First-principles data

When orthorhombic BaPbO3 is calculated with AFQMC on cohesion (with the RPA's size correction), the atomisation energy per atom calculated with AFQMC is 4.70 eV per atom and the proportion of the cohesion energy arising from correlation effects is 49 %.

When the Zn4P2S(102) surface (P4_32_12, no. 96) is calculated with r2SCAN+rVV10, the surface energy σ is 0.85 J/m².